Calculated properties

LiEuP4O12 [C2/c], at 300 K / r2SCAN / cubic anharmonic force as a percentage of the harmonic force at classical thermal displacements 13 / percent of heat-carrying phonon scattering due to four-phonon processes 14 / coherence contribution to lattice thermal conductivity in percent 12
rhombohedral HgMgSe2 [R3m], at T = 300 K / r2SCAN+rVV10 / cubic anharmonic force as a percentage of the harmonic force at classical thermal displacements 27 / percent of heat-carrying phonon scattering due to four-phonon processes 38 / coherence contribution to lattice thermal conductivity in percent 7
trigonal Ca2Se3Sr [P-3m1], at T = 300 K / r2SCAN+rVV10 / cubic anharmonic force as a percentage of the harmonic force at classical thermal displacements 19 / percent of heat-carrying phonon scattering due to four-phonon processes 12 / coherence contribution to lattice thermal conductivity in percent 1
orthorhombic As2BaCaMg [Cmc21], at T = 300 K / r2SCAN+rVV10 / cubic anharmonic force as a percentage of the harmonic force at classical thermal displacements 18 / percent of heat-carrying phonon scattering due to four-phonon processes 6 / coherence contribution to lattice thermal conductivity in percent 4
tetragonal F6Ni2Zn [P42/mnm], at T = 600 K / r2SCAN+U / cubic anharmonic force as a percentage of the harmonic force at classical thermal displacements 29 / percent of heat-carrying phonon scattering due to four-phonon processes 16 / coherence contribution to lattice thermal conductivity in percent 15
cubic O6ScY3 [Ia-3], at T = 600 K / r2SCAN / cubic anharmonic force as a percentage of the harmonic force at classical thermal displacements 20 / percent of heat-carrying phonon scattering due to four-phonon processes 4 / coherence contribution to lattice thermal conductivity in percent 20
orthorhombic CuK2P [Cmcm], at T = 300 K / r2SCAN+rVV10 / cubic anharmonic force as a percentage of the harmonic force at classical thermal displacements 25 / percent of heat-carrying phonon scattering due to four-phonon processes 15 / coherence contribution to lattice thermal conductivity in percent 8
orthorhombic CdCsTe3Y [Cmcm], at T = 300 K / r2SCAN+rVV10 / cubic anharmonic force as a percentage of the harmonic force at classical thermal displacements 22 / percent of heat-carrying phonon scattering due to four-phonon processes 13 / coherence contribution to lattice thermal conductivity in percent 7
rhombohedral Ag3SSe3Ta [R3m], at T = 300 K / r2SCAN+rVV10 / cubic anharmonic force as a percentage of the harmonic force at classical thermal displacements 20 / percent of heat-carrying phonon scattering due to four-phonon processes 35 / coherence contribution to lattice thermal conductivity in percent 4
vacancy-ordered double perovskite Br6Cs2Sn [Fm-3m], at T = 300 K / r2SCAN+rVV10 / cubic anharmonic force as a percentage of the harmonic force at classical thermal displacements 24 / percent of heat-carrying phonon scattering due to four-phonon processes 19 / coherence contribution to lattice thermal conductivity in percent 16
tetragonal LiRbS [P4/nmm], at T = 300 K / r2SCAN / cubic anharmonic force as a percentage of the harmonic force at classical thermal displacements 21 / percent of heat-carrying phonon scattering due to four-phonon processes 9 / coherence contribution to lattice thermal conductivity in percent 5
MnRh2Te2Se2 [C2/m], at 300 K / r2SCAN / cubic anharmonic force as a percentage of the harmonic force at classical thermal displacements 19 / percent of heat-carrying phonon scattering due to four-phonon processes 6 / coherence contribution to lattice thermal conductivity in percent 4
monoclinic Mg2NiO3 [C2/m], at T = 600 K / r2SCAN+U / cubic anharmonic force as a percentage of the harmonic force at classical thermal displacements 20 / percent of heat-carrying phonon scattering due to four-phonon processes 12
monoclinic Ga2Se2Te [Cc], at T = 600 K / r2SCAN+rVV10 / cubic anharmonic force as a percentage of the harmonic force at classical thermal displacements 26 / percent of heat-carrying phonon scattering due to four-phonon processes 29 / coherence contribution to lattice thermal conductivity in percent 9
monoclinic Cr3CuO8 [C2/m], at T = 600 K / r2SCAN+U / cubic anharmonic force as a percentage of the harmonic force at classical thermal displacements 23 / percent of heat-carrying phonon scattering due to four-phonon processes 28 / coherence contribution to lattice thermal conductivity in percent 29
YGaO3 [C2/c], at 600 K / r2SCAN / cubic anharmonic force as a percentage of the harmonic force at classical thermal displacements 23 / percent of heat-carrying phonon scattering due to four-phonon processes 11 / coherence contribution to lattice thermal conductivity in percent 19
NaEuCu2F8 [I422], at 300 K / r2SCAN / cubic anharmonic force as a percentage of the harmonic force at classical thermal displacements 20 / percent of heat-carrying phonon scattering due to four-phonon processes 18 / coherence contribution to lattice thermal conductivity in percent 18
reidite (O4SiZr) [I41/a], at T = 300 K / r2SCAN / cubic anharmonic force as a percentage of the harmonic force at classical thermal displacements 12 / percent of heat-carrying phonon scattering due to four-phonon processes 2 / coherence contribution to lattice thermal conductivity in percent 2
trigonal CaO6TeTi [P-31c], at T = 600 K / r2SCAN / cubic anharmonic force as a percentage of the harmonic force at classical thermal displacements 19 / percent of heat-carrying phonon scattering due to four-phonon processes 8 / coherence contribution to lattice thermal conductivity in percent 14
trigonal Ge4O9Sr [P321], at T = 300 K / r2SCAN / cubic anharmonic force as a percentage of the harmonic force at classical thermal displacements 13 / percent of heat-carrying phonon scattering due to four-phonon processes 15 / coherence contribution to lattice thermal conductivity in percent 31
aragonite-type BNdO3, at T = 300 K / r2SCAN / cubic anharmonic force as a percentage of the harmonic force at classical thermal displacements 13 / percent of heat-carrying phonon scattering due to four-phonon processes 7 / coherence contribution to lattice thermal conductivity in percent 9
rhombohedral CdSe [R3m], at T = 300 K / r2SCAN+rVV10 / cubic anharmonic force as a percentage of the harmonic force at classical thermal displacements 25 / percent of heat-carrying phonon scattering due to four-phonon processes 44 / coherence contribution to lattice thermal conductivity in percent 2
Sr3PbNiO6 [R-3c], at 300 K / r2SCAN+U / cubic anharmonic force as a percentage of the harmonic force at classical thermal displacements 16 / percent of heat-carrying phonon scattering due to four-phonon processes 4 / coherence contribution to lattice thermal conductivity in percent 10
cubic AlC4Ti3 [Pm-3m], at T = 300 K / r2SCAN / cubic anharmonic force as a percentage of the harmonic force at classical thermal displacements 11 / percent of heat-carrying phonon scattering due to four-phonon processes 5 / coherence contribution to lattice thermal conductivity in percent 1